DFT results

Calculations on the fourth transition state in the aqueous cleavage of the Ge-O bond of GeF3-OSiH3 (a cluster model of SiGe's oxide) by acid hydrolysis with H3O⁺ (3 further explicit waters, etchant at 1 mol/L, associative path; at this point: H transfer) with ωB97M-V/SMD//B3LYP-D4 yield a Wiberg bond order (WBO) of the germanium–oxygen bond to the leaving group of 0.43, a charge of the central Ge in Knizia's intrinsic atomic orbital scheme of 1.85 e and a q<sub>IAO</sub>(leaving O) of -0.81 e.